DFT results

compound; space group; theory; calculated electronic band gap [eV]
KBa₂BiO₅; Immm, orthorhombic; revPBE0; 3.7